With r²SCAN+rVV10, we obtain for Y6PTe3Se2 (space group C2/m) an unscreened free-electron (Drude) plasma energy of 3.03 eV, a lowest bare plasma energy over all polarisations of 1.92 eV, a lowest plasmon energy ħω_pl of 16.33 eV, a Q_LSP (−ε′/ε″) at 633 nm of 0.20, a percentage of solar radiation absorbed by an opaque slab of 54 % and a visible light transmittance of a 10 nm film of 59 %.
Calculations on apatite-type La₃Ba₂Si₃O₁₂F with r²SCAN yield a me* (DOS) of 12 m_e, a CB effective density of states at 300 K of 1e+21 per cm³, a CB1–CB2 separation of 0.00 eV, a hole effective mass mp* of 5.1 m_e, a hole density-of-states effective mass of 4.9 m_e and an effective density of states in the valence band at 300 K of 2.8e+20 per cm³.
Calculations on BaZn₃C₄O₁₂ (space group R32, rhombohedral) with r²SCAN yield a C–O nearest-neighbor distance of 1.27 Å, a Zn–O nearest-neighbor distance of 2.02 Å and a Ba–O nearest-neighbor distance of 2.59 Å.
With r²SCAN, we obtain for Sn₃AuRh₄Sr₂ (space group P-4m2, tetragonal) a Sr 4d PDOS at EF (states/eV/Sr atom) of 0.31, a Rh 4d PDOS at EF (states/eV/Rh atom) of 0.43, an Au 5d PDOS at EF (states/eV/Au atom) of 0.18, a Sn 5s PDOS at EF (states/eV/Sn atom) of 0.043 and a Sn 5p PDOS at EF (states/eV/Sn atom) of 0.36.